1. CuGa3P2Se2 (P-4m2), gap: HSE06, wavelength: 589, thickness: 500: an independent-particle absorption spectrum (r2SCAN, shifted to HSE06's gap) calculated energy of the absorption threshold above the fundamental gap 0.08 eV, n(589 nm) 3.27, birefringence Δn at 589 nm 0.144